First-principles data

CdBr2, sheet, two layers, parallel, Br over a deeper Br
functional: r²SCAN+D3(BJ)
electron affinity χ: 3.86 eV

PbAt₂, two-dimensional structure
functional: DFT-LDA
electron affinity χ: 4.17 eV